Computed values

compound  system  functional  remark  lowest stable charge state [e]
hexagonal molybdenum ditelluride  gadolinium dopant on a molybdenum site  DD-RSH-CAM  a charge may not be stable; this method missed its lab check  -3